Q: What does r²SCAN+U+rVV10 give for orthorhombic CrFO (Pmn2₁, orthorhombic)?
A: The net moment is 0.00 μB/atom.

Q: What does r2SCAN meta-GGA give for tetragonal AlCuOSe (P4/nmm, tetragonal)?
A: The net moment is 0.00 μB/atom.

Task: estimate the r2SCAN meta-GGA result for orthorhombic CoP₂Sc₃ (Pnma, orthorhombic).
Answer: net moment 0.00 μB/atom

Q: What does r2SCAN meta-GGA give for MnCo3Ge2 (P-3m1)?
A: The net moment is 1.01 μB/atom.